{"formula": "Al3B5P8", "sg": "Pmm2", "xc": "optB88-vdW", "conduction-band effective mass [mₑ]": 0.30}
{"formula": "SnReSe2Te2", "sg": "Pm, #6", "xc": "LAK", "DOS within ~0.2 eV of EF [states/eV per atom]": 0.424}
{"formula": "AlAgO3", "sg": "Pm-3m, #221", "xc": "LAK", "DOS within ~0.2 eV of EF [states/eV per atom]": 0.236}
{"formula": "TiTa2Nb5C4", "sg": "P3m1, #156", "xc": "SevenNet-l3i5 (machine-learned potential)", "bulk modulus B0 [GPa]": 201}
{"formula": "ordered Ta0.5Nb0.5P", "sg": "Cm, #8", "xc": "DFT (PBE)", "crystallographic density Dx [g cm⁻³]": 8.731, "⟨dNN⟩ [Å]": 2.542, "length of lattice vector a [Å]": 8.818, "lattice parameter b [Å]": 3.322, "c [Å]": 8.817, "conventional unit cell angle β [°]": 98.48}
{"formula": "Pb3ZrTi2O9", "sg": "Pm, #6", "case": "under uniaxial strain of +1.6% in the [001] direction", "xc": "DFT (PBEsol)", "calculated smallest valence-to-conduction band gap at the same k-point [eV]": 2.256}
{"formula": "Cu4In3AlO8", "sg": "C2/m, #12", "xc": "DFT (PBE)", "remark": "doubtful: it includes the strain energy of another functional's geometry", "formation enthalpy [eV atom⁻¹]": -1.27}
{"formula": "TiBrCl", "sg": "P4/nmm, #129", "xc": "SCAN", "net spin moment [μ_B/atom]": 0.67}